Computed values

PW6B95-D3(BJ)//ωB97X-D3(BJ) run on insertion MoO₂Cl₂(g) + SiCl₂(g) → MoO₂(SiCl₃)Cl(g) (remark: the same calculation in ωB97M-V missed its lab check on transition metals' reaction enthalpies; a species has a lower, rearranged form) finished: 298 K reaction enthalpy = -114.8 kJ/mol
PBE0-D3(BJ) run on the gas-phase reaction B(tBu)3 → BH(tBu)2 + Me2C=CH2 (remark: not checked against measurements) finished: ΔH_298K for the reaction = 38.5 kJ/mol, reaction entropy change at 298 K, 1 bar = 211 J/(mol K)